When a thin film exposing the (001) face of BaMgS$_2$ (about 9 Å thick (on the ordered crystal's own axes), with Ca for the outermost Ba) is calculated with HSE06 hybrid DFT, the ionization potential is 5.63 eV. We ran vdW-DF2 on substitutional bismuth on the germanium site (9-fold site) in Ca$_5$Ge$_3$H [Fmmm] (1 in 12) and found that its density of states within about 0.4 eV of the Fermi level is 0.483 states/eV per atom. When substitutional zinc on the mercury site in Sr$_2$HgO$_2$Br$_2$ [C2/m] (1 in 4) is calculated with DFT-LDA (remark: doubtful: it includes the strain energy of another functional's geometry), the substitution energy is -1.22 eV. When substitutional lead on the tellurium site in hexagonal gallium(II) telluride [P6$_3$/mmc] (1 in 16) is calculated with r2SCAN+D3(BJ), the lattice constant a is 4.059 Å, the mean distance from the doped site to its 3 nearest neighbours is 2.832 Å and the change in volume per atom is -0.670 %. When Ba$_2$Pd$_2$Se$_3$S [Pm] is calculated with r2SCAN meta-GGA, the mean distance from S to its 2 nearest neighbours is 2.368 Å and the mean distance from Se to its 2 nearest neighbours is 2.492 Å. We ran optPBE-vdW on the KAuSe(1 0 0) surface [Cmcm] (9.7 Å film) and found that its ionization potential is 4.49 eV. When a neutral Fr vacancy in Fr2NaAsBr6 [Fm-3m] (40-atom cell) is calculated with r2SCAN meta-GGA, the mean outward shift of the defect site's first shell of neighbours is 0.056 Å and the largest shift of a host atom is 0.083 Å. When neutral interstitial gold in Au$_2$Ag [I4$_1$/amd] (24-atom cell) is calculated with HSE06 hybrid DFT, the density of states within about 0.4 eV of the Fermi level is 0.233 states/eV per atom. When the (110) surface of CaLaYAg [P4mm] (5.1 Å film) is calculated with HSE06 hybrid DFT, the density of states within about 0.2 eV of the Fermi level is 0.759 states/eV per atom. When substitutional zirconium on the vanadium site in Nb$_2$VMo [F$\bar{4}$3m] (1 in 8) is calculated with MACE-MPA-0 (machine-learned potential), the substitution energy is 0.40 eV. We ran r2SCAN meta-GGA on a neutral antimony vacancy (site 2 of 8) in In$_4$Ga$_3$AlSb$_8$ [Pm] (32-atom cell, from the pure elements) and found that its formation energy is 2.52 eV. When substitutional boron on the aluminum site in beta-silver aluminum oxide (1 in 8) is calculated with DFT (PBEsol), the substitution energy is 1.67 eV. We ran r2SCAN meta-GGA on substitutional silver on the palladium site in La$_2$Pd$_2$In [P4/mbm] (1 in 12) and found that its density of states within about 0.4 eV of the Fermi level is 0.634 states/eV per atom. We ran r2SCAN meta-GGA on a neutral titanium-on-scandium antisite in ScHf$_2$Zr$_4$Ti [P4/mmm] (32-atom cell) and found that its mean outward shift of the defect site's first shell of neighbours is -0.055 Å and its largest shift of a host atom is 0.088 Å. When substitutional phosphorus on the arsenic site in CuAl$_3$As$_2$Se$_2$ [P$\bar{4}$m2] (1 in 8) is calculated with HSE06 hybrid DFT, the calculated widest gap near the Fermi level is 2.029 eV and the calculated gap between filled and empty levels is 2.029 eV. We ran r2SCAN+rVV10 on CoC$_4$N$_2$H$_8$O$_4$ [C2/m] and found that its largest spin moment on one atom is 2.655 μB. When substitutional platinum on the gold site in AuCu [Pm$\bar{3}$m] (1 in 16) is calculated with optB86b-vdW, the density of states within about 0.4 eV of the Fermi level is 0.294 states/eV per atom. When CaPt2Ga2 [I4/mmm] is calculated with DFT (PBEsol), the bulk modulus is 110 GPa. When MgNi$_5$P$_2$ [Immm] is calculated with DFT (PBEsol), the calculated band gap is 0.00 eV. We ran HSE06 hybrid DFT on Zr$_2$Si$_2$TeSe [P4mm] and found that its bulk modulus is 60 GPa. When a free-standing 2D crystal of Mg$_2$VI$_6$ [P$\bar{3}$1m] (1 layer) is calculated with r2SCAN+D3(BJ), the ionization potential is 5.48 eV. When TiCrAl$_4$Ga$_2$ [P4/mmm] is calculated with DFT (PBEsol), the lattice constant a is 3.763 Å, the lattice constant c is 8.384 Å, the density is 4.858 g/cm³, the mean distance to the nearest neighbour is 2.661 Å, the mean distance from Al to its 12 nearest neighbours is 2.765 Å and the mean distance from Ga to its 12 nearest neighbours is 2.765 Å. We ran HSE06 hybrid DFT on the Ba$_3$Cu$_2$Si$_4$(0 0 1) surface [C2/m] (8.7 Å film) and found that its density of states within about 0.2 eV of the Fermi level is 0.606 states/eV per atom. We ran DFT (PBEsol) on a neutral tungsten vacancy (next to 3 Ag and 9 Al) in W$_2$AgCuAl$_8$ [P312] (36-atom cell, from the pure elements) and found that its formation energy is 0.35 eV.